Simulation summary

rev-vdW-DF2 run on Ga_Ir defect 2.2 Å below the Ir(111) surface finished: height of Ga relative to the top atomic plane of the clean surface = -2.19 Å, Ga displacement from the ideal lattice site = 0.01 Å, Ga–Ir NN distance = 2.67 Å, QTAIM charge of Ga = 0.90 e, maximum host-atom displacement = 0.03 Å
rev-vdW-DF2 run on single Ga_Si defect 3.1 Å beneath the Si-terminated PtSi(011) surface, cell edges b₀ < a₀ < c₀ finished: height of Ga relative to the top atomic plane of the clean surface = -3.03 Å, Ga displacement from the ideal lattice site = 0.04 Å, Ga–Pt NN distance = 2.47 Å, Ga–Si NN distance = 2.90 Å, QTAIM charge of Ga = 0.76 e, maximum host-atom displacement = 0.13 Å
rev-vdW-DF2 run on Ga_Mo defect 1.4 Å below the Mo(100) surface finished: height of Ga relative to the top atomic plane of the clean surface = -1.37 Å, Ga displacement from the ideal lattice site = 0.13 Å, Ga–Mo NN distance = 2.72 Å, QTAIM charge of Ga = -0.18 e, maximum host-atom displacement = 0.53 Å
rev-vdW-DF2 run on single Ga_Si defect 4.6 Å beneath the Si-terminated NiSi₂(111) surface finished: height of Ga relative to the top atomic plane of the clean surface = -4.60 Å, Ga displacement from the ideal lattice site = 0.02 Å, Ga–Ni NN distance = 2.42 Å, Ga–Si NN distance = 2.71 Å, QTAIM charge of Ga = 0.42 e, maximum host-atom displacement = 0.08 Å
rev-vdW-DF2 run on substitutional Ga at the Co site 0.7 Å below the Si-terminated CoSi₂(111) surface, Ga moves off-site on relaxation finished: height of Ga relative to the top atomic plane of the clean surface = 0.41 Å, Ga displacement from the ideal lattice site = 1.10 Å, Ga–Si NN distance = 2.42 Å, QTAIM charge of Ga = 0.05 e, maximum host-atom displacement = 0.26 Å
rev-vdW-DF2 run on Ga substituting for one Al atom in the top layer of Al/Sc-terminated Al₃Sc(111) finished: height of Ga relative to the top atomic plane of the clean surface = 0.03 Å, Ga displacement from the ideal lattice site = 0.03 Å, Ga–Al NN distance = 2.86 Å, Ga–Sc NN distance = 2.88 Å, QTAIM charge of Ga = -0.71 e, maximum host-atom displacement = 0.03 Å
rev-vdW-DF2 run on Ga_Pd defect 3.9 Å below the Pd(100) surface finished: height of Ga relative to the top atomic plane of the clean surface = -3.87 Å, Ga displacement from the ideal lattice site = 0.01 Å, Ga–Pd NN distance = 2.72 Å, QTAIM charge of Ga = 0.71 e, maximum host-atom displacement = 0.04 Å
rev-vdW-DF2 run on Ga in place of one W atom 4.4 Å below the W(110) surface finished: height of Ga relative to the top atomic plane of the clean surface = -4.45 Å, Ga displacement from the ideal lattice site = 0.04 Å, Ga–W NN distance = 2.75 Å, QTAIM charge of Ga = -0.02 e, maximum host-atom displacement = 0.04 Å
rev-vdW-DF2 run on Ga occupying a single Si vacancy 2.6 Å below the MnP-type RhSi(011) surface with Si termination, cell edges b₀ < a₀ < c₀ finished: height of Ga relative to the top atomic plane of the clean surface = -2.48 Å, Ga displacement from the ideal lattice site = 0.09 Å, Ga–Rh NN distance = 2.47 Å, Ga–Si NN distance = 2.71 Å, QTAIM charge of Ga = 0.58 e, maximum host-atom displacement = 0.21 Å
rev-vdW-DF2 run on Co/Si-terminated CoSi(100) with one Co atom 0.9 Å below the surface replaced by Ga, Ga moves off-site on relaxation finished: height of Ga relative to the top atomic plane of the clean surface = 0.85 Å, Ga displacement from the ideal lattice site = 1.73 Å, Ga–Si NN distance = 2.48 Å, Ga–Co NN distance = 2.54 Å, QTAIM charge of Ga = 0.24 e, maximum host-atom displacement = 0.21 Å
rev-vdW-DF2 run on hexagonal MoSi₂(101̄1) surface (Si-terminated) containing one Ga-on-Mo point defect at a depth of 1.7 Å, Ga moves off-site on relaxation finished: height of Ga relative to the top atomic plane of the clean surface = 0.24 Å, Ga displacement from the ideal lattice site = 2.15 Å, Ga–Si NN distance = 2.47 Å, Ga–Mo NN distance = 2.74 Å, QTAIM charge of Ga = 0.24 e, maximum host-atom displacement = 0.28 Å
rev-vdW-DF2 run on CuAl₂(001) (θ phase, Al termination) with Ga on one top-plane Al site (remark: run without spin, though it may be magnetic) finished: height of Ga relative to the top atomic plane of the clean surface = 0.03 Å, Ga displacement from the ideal lattice site = 0.10 Å, Ga–Cu NN distance = 2.53 Å, Ga–Al NN distance = 2.59 Å, QTAIM charge of Ga = -0.24 e, maximum host-atom displacement = 0.07 Å